DFT results

r²SCAN+rVV10 gives a Pb-for-Bi substitution (Pb_Bi) (6-fold site) in Bi3O6Sc in P21/c, #14 (site fraction 1/12) a net spin moment of the cell of 1 μB and a largest spin moment on one atom of 0.190 μB. EV93 predicts that neutral interstitial Al (Al_i) in Al2BaS4 in P4/nbm, #125 (28-site supercell) has a net spin moment of the cell of 1 μB and a largest spin moment on one atom of 0.111 μB. TM gives Ag substituting for Hg (next to 4 Te) in Hg4STe3 in P-4m2 (1 in 16) (remark: doubtful) a net spin moment of the cell of 0.492 μB and a largest spin moment on one atom of 0.058 μB. MS-PBEl predicts that a Sc-for-Zn substitution (Sc_Zn) in pyrite-type O2Zn (site fraction 1/16) has a net spin moment of the cell of 1 μB and a largest spin moment on one atom of 0.150 μB. PBEsol gives a Zn-for-Ge substitution (Zn_Ge) in cristobalite-like GeSe2 in I-42d, #122 (6.25% Zn doping) (remark: doubtful: the moment doesn't fit the electron count, so bands are partly filled on this k-mesh) a net spin moment of the cell of 1.744 μB and a largest spin moment on one atom of 0.136 μB. PBEsol gives Ni substituting for Ge in orthorhombic MgGeN2 in Pna21 (1 in 8) a net spin moment of the cell of 2 μB and a largest spin moment on one atom of 1.019 μB. LDA predicts that a Pb-for-La substitution (Pb_La) (site 2 of 2) in La2NaNbO6 in R3, #146 (site fraction 1/6) (remark: doubtful) has a net spin moment of the cell of 0.003 μB and a largest spin moment on one atom of 0.000 μB. Hartree-Fock predicts that a Cr-for-Mg substitution (Cr_Mg) in zincblende MgSe (6.25% Cr doping) has a net spin moment of the cell of 4 μB and a largest spin moment on one atom of 3.788 μB. TASK predicts that a Hf-for-Lu substitution (Hf_Lu) in fergusonite LuO4Ta in C2/c, #15 (site fraction 1/4) has a net spin moment of the cell of 1 μB and a largest spin moment on one atom of 0.710 μB. r²SCAN+rVV10 gives a neutral In vacancy (V_In) (site 1 of 3) in Ga2In3N5 in R3m, #160 (30-site supercell) a net spin moment of the cell of 3 μB and a largest spin moment on one atom of 0.737 μB. r2SCAN gives a Pd-for-Ta substitution (Pd_Ta) in wolframite-type GaO4Ta in P2/c, #13 (site fraction 1/4) a net spin moment of the cell of 1 μB and a largest spin moment on one atom of 0.261 μB. SCAN+rVV10 predicts that an Au-for-Pb substitution (Au_Pb) in AsPbRb in P63mc, #186 (site fraction 1/8) (remark: doubtful: the moment doesn't fit the electron count, so bands are partly filled on this k-mesh) has a net spin moment of the cell of 0.556 μB and a largest spin moment on one atom of 0.086 μB.